DFT results

Calculations on InO (space group I4/mmm) with TASK yield a theoretical lowest direct band-gap energy E_dir of 1.814 eV.